Computed values

With PBEsol, we obtain for a Cr substitutional on In in ZB InAs (charge +1, 2 unpaired electrons) a d(Cr–As) for the 4 closest As atoms of 2.40 Å.